| Crystal | Space group | Case | Theory | Remark | Result |
|---|---|---|---|---|---|
| ZnV$_{2}$O$_{4}$ | R3m, no. 160 | $\mathrm{Vac_{O}}^{×}$ defect (site 2 of 4), simulation box of 28 atoms | DFT-HSE06 | - | computed HOMO-LUMO gap 1.526 eV; net spin magnetic moment per cell 16 μB; largest local spin magnetic moment μ$_{spin}$ 1.925 μB |
| ScCuOS | P4/nmm | (101) surface, 9.9 Å film | r²SCAN-L | - | conduction band minimum below the vacuum level 3.0 eV |
| La$_{2}$Ir$_{2}$Ni | Immm, no. 71 | (100)-oriented surface, 4.3 Å slab | DFT-r2SCAN | - | surface energy 1.2 J/m² |
| TaMo$_{4}$S$_{6}$Se$_{4}$ | Cm, no. 8 | - | HSE06+D3(BJ) | - | density of states N(E) averaged over approximately E$_{F}$ ± 0.4 eV 0.174 states/eV per atom |
| In$_{2}$GaAlAs$_{4}$ | R3m, no. 160 | $\mathrm{Ga_{Al}}^{×}$ defect, simulation box of 32 atoms | DFT-r2SCAN | - | average displacement of first-nearest-neighbor atoms away from the defect site 0.006 Å; largest displacement of a host atom 0.008 Å |
| CaV$_{2}$Ga$_{4}$ | I4/mmm, no. 139 | $\mathrm{Vac_{V}}^{×}$ defect, simulation box of 28 atoms | DFT-r2SCAN | doubtful | average displacement of first-nearest-neighbor atoms away from the defect site -0.013 Å; largest displacement of a host atom 0.071 Å |
| Rh2ZnB | Cmcm | (110) surface, 8.4 Å film | DFT-PBEsol | - | surface energy 2.3 J/m² |
| MgTaRuCo | F$\bar{4}$3m, no. 216 | $\mathrm{Rh_{Co}}$ defect, 1/8 substitution | DFT-PBEsol | - | ΔE$_{sub}$ -1.0 eV |
| MoTe2 | - | Nb substituting for Mo in a sheet, 1 in 12 | DFT-r2SCAN | doubtful | ΔE$_{sub}$ -0.6 eV |
| Ta$_{3}$W$_{4}$Mo | P4/mmm, no. 123 | $\mathrm{Nb_{Ta}}$ defect (site 2 of 2), 1/12 substitution | r²SCAN+SOC | - | density of states N(E) averaged over approximately E$_{F}$ ± 0.4 eV 0.535 states/eV per atom |
| Sr$_{2}$P$_{2}$O$_{7}$ | C2/m, no. 12 | - | DFT (LDA) | doubtful: it includes the strain energy of another functional's geometry | formation energy per atom -3.0 eV per atom |
| Sc$_{3}$ZnO | Pm$\bar{3}$m, no. 221 | $\mathrm{F_{O}}$ defect, 1/7 substitution | HSE12 | - | density of states N(E) averaged over approximately E$_{F}$ ± 0.4 eV 0.349 states/eV per atom |
| CaLa$_{2}$CoBi | P4/mmm, no. 123 | $\mathrm{V_{La}}^{×}$ defect, 30-atom supercell, referenced to the pure elements | r²SCAN+rVV10 | - | ΔE$_{f}$ 1.9 eV |
| Hf$_{2}$Zr$_{6}$SiCN$_{4}$ | C2, no. 5 | - | PET-MAD-S 1.6 (machine-learned potential) | - | Voigt–Reuss–Hill shear modulus 114.0 GPa; E$_{VRH}$ 280.4 GPa; highest phonon frequency at q = 0 for the cell used in the calculation 641.1 cm-1; ΔE$_{mix}$ vs. Imm2 HfZr$_{3}$CN$_{2}$ and Imm2 HfZr$_{3}$SiN$_{2}$ -4.195 meV per atom; polycrystalline Poisson's ratio ν (Hill average) 0.230; longitudinal sound speed in the polycrystalline material 6.441 km s⁻¹ |
| Cs$_{2}$CuAuBr$_{6}$ | I4/mmm, no. 139 | - | r²SCAN+rVV10 | - | computed band gap 0.9 eV |
| CV$_{2}$ | P$\bar{3}$m1, no. 164 | $\mathrm{Br_{C}}$ defect, 1/9 substitution | MS0 | - | density of states N(E) averaged over approximately E$_{F}$ ± 0.4 eV 0.612 states/eV per atom |